Calculated properties

Compound  Case  Method  Remark  Result
a-In-Ga-O (cation ratio In:Ga = 2:1)  Ga atom (bonded to 5 O; 3.71 Å from the defect) at an O vacancy holding one H (charge +1; as H on metal; the missing O was bonded to 2 In and 2 Ga; nearest metals Ga at 2.0 Å, In at 2.0 Å, In at 2.2 Å, Ga at 2.5 Å and Ga at 3.7 Å)  HSE06 on r2SCAN geometries  such values missed their lab check; a learned potential made the glass  quadrupole coupling C_Q of ⁷¹Ga 12.0 MHz
glassy Ga2O3  Ga atom (bonded to 4 O; 3.39 Å from the defect) at interstitial H (charge -1; as H on metal; nearest metals Ga at 1.7 Å, Ga at 1.9 Å, Ga at 2.8 Å, Ga at 3.2 Å and Ga at 3.3 Å)  DFT (r2SCAN)  such values missed their lab check; a learned potential made the glass; usually not the lowest form at this charge  quadrupole coupling C_Q of ⁷¹Ga -15.0 MHz; field-gradient asymmetry η 0.33
amorphous Ga-Zn oxide (Ga:Zn = 2:1)  Ga atom (bonded to 5 O; to 4 O without the defect; 2.34 Å from the defect) at an O vacancy (charge +2; the missing O was bonded to 2 Ga and 1 Zn; nearest metals Ga at 2.3 Å, Ga at 2.5 Å, Ga at 2.6 Å, Zn at 3.1 Å and Ga at 3.4 Å)  LAK on r2SCAN geometries  such values missed their lab check; a learned potential made the glass  quadrupole coupling C_Q of ⁷¹Ga -24.4 MHz
a-Ga-Zn-O (cation ratio Ga:Zn = 1:2)  Ga atom (bonded to 4 O; 3.87 Å from the defect) at interstitial H (charge -1; as H on metal; nearest metals Zn at 1.6 Å, Zn at 1.8 Å, Ga at 3.2 Å, Ga at 3.4 Å and Zn at 3.5 Å)  HSE06 on r2SCAN geometries  such values missed their lab check; a learned potential made the glass; usually not the lowest form at this charge; includes a lasting rearrangement of the glass  quadrupole coupling C_Q of ⁷¹Ga 14.7 MHz
amorphous oxide with a metal composition of In:Ga:Zn = 1:4:1  Ga atom (bonded to 4 O; 2.56 Å from the defect) at interstitial H (charge -1; as H on metal; nearest metals In at 1.7 Å, Ga at 2.6 Å, In at 2.7 Å, Ga at 2.8 Å and Zn at 2.8 Å)  DFT (r2SCAN)  such values missed their lab check; a learned potential made the glass; usually not the lowest form at this charge  quadrupole coupling C_Q of ⁷¹Ga -8.1 MHz; field-gradient asymmetry η 0.16
a-In-Ga-O (cation ratio In:Ga = 1:5)  Ga atom (neighbours O at 1.89, 1.90, 1.94, 2.03, 2.14 and 2.35 Å; nearest metal Ga at 2.84 Å; 2.49 Å from the defect) at interstitial H (charge +1; as a hydroxyl; nearest metals Ga at 2.3 Å, Ga at 2.5 Å, Ga at 2.5 Å, Ga at 2.7 Å and Ga at 3.2 Å)  LAK on r2SCAN geometries  such values missed their lab check; a learned potential made the glass  quadrupole coupling C_Q of ⁷¹Ga -26.4 MHz; field-gradient asymmetry η 0.42
a-Ga-Zn-O (cation ratio Ga:Zn = 5:1)  Ga atom (with a share of the trapped electrons; neighbours O at 1.92, 1.92, 2.11 and 2.27 Å; nearest metal Ga at 2.43 Å; 1.69 Å from the defect) at an O vacancy holding one H (charge -1; as H on metal; the missing O was bonded to 3 Ga and 1 Zn; nearest metals Ga at 1.6 Å, Ga at 1.7 Å, Ga at 2.3 Å, Zn at 2.6 Å and Ga at 3.4 Å)  DFT (r2SCAN)  such values missed their lab check; a learned potential made the glass; metals trap two of the electrons  quadrupole coupling C_Q of ⁷¹Ga -27.3 MHz; field-gradient asymmetry η 0.83
amorphous In-Ga-Zn oxide (In:Ga:Zn = 2:3:1)  Ga atom (bonded to 5 O at 1.84 to 2.27 Å), defect-free, quenched sample 8  r2SCAN with semicore states  such values missed their lab check; a learned potential made the glass  quadrupole coupling C_Q of ⁷¹Ga 18.7 MHz
a-In-Ga-O (cation ratio In:Ga = 1:2)  Ga atom (neighbours O at 1.83, 1.85, 1.89 and 1.91 Å; nearest metal Ga at 3.04 Å; 3.76 Å from the defect) at an O vacancy (charge +2; the missing O was bonded to 1 In and 2 Ga; nearest metals In at 2.1 Å, Ga at 2.2 Å, Ga at 2.4 Å, Ga at 3.0 Å and Ga at 3.7 Å)  LAK on r2SCAN geometries  such values missed their lab check; a learned potential made the glass; includes a lasting rearrangement of the glass  quadrupole coupling C_Q of ⁷¹Ga 24.7 MHz; field-gradient asymmetry η 0.34
amorphous oxide with a metal composition of In:Ga:Zn = 1:3:2  Ga atom (bonded to 4 O; 3.08 Å from the defect) at an O vacancy holding two H (charge 0; as two H on metals; the missing O was bonded to 2 Ga and 2 Zn; nearest metals Zn at 1.9 Å, Ga at 2.0 Å, Ga at 2.1 Å, Zn at 2.4 Å and Zn at 3.4 Å)  HSE06 on r2SCAN geometries  such values missed their lab check; a learned potential made the glass  quadrupole coupling C_Q of ⁷¹Ga 14.9 MHz
amorphous oxide with a metal composition of In:Ga:Zn = 1:2:1  Ga atom (bonded to 4 O; 3.00 Å from the defect) at an O vacancy holding two H (charge 0; as two H on metals; the missing O was bonded to 2 Ga and 1 Zn; nearest metals Ga at 1.7 Å, Zn at 2.6 Å, Ga at 2.6 Å, Ga at 3.1 Å and Ga at 3.1 Å)  HSE06 on r2SCAN geometries  such values missed their lab check; a learned potential made the glass; includes a lasting rearrangement of the glass  quadrupole coupling C_Q of ⁷¹Ga 7.6 MHz
a-Ga-Zn-O (cation ratio Ga:Zn = 1:1)  Ga atom (bonded to 5 O; 3.46 Å from the defect) at an O vacancy (charge 0; the missing O was bonded to 2 Ga and 1 Zn; nearest metals Ga at 1.2 Å, Ga at 1.7 Å, Zn at 2.7 Å, Ga at 3.1 Å and Zn at 3.3 Å)  DFT (r2SCAN)  such values missed their lab check; a learned potential made the glass  quadrupole coupling C_Q of ⁷¹Ga 10.0 MHz; field-gradient asymmetry η 0.41